Calculated properties

r2SCAN meta-GGA gives orthorhombic Zr2Ta3Al (Cmmm) (remark: doubtful: the cell and its end members may not have kept one structure) an energy of mixing ΔE_mix (reference states: Ta5Al and Zr5Al, both in space group Cmmm) of 122.4 meV atom⁻¹.
MS-PBEl predicts that orthorhombic Zr3Ta2Al (Cmmm) (remark: doubtful: the cell and its end members may not have kept one structure) has an energy of mixing ΔE_mix (reference states: Ta5Al and Zr5Al, both in space group Cmmm) of 99.52 meV atom⁻¹.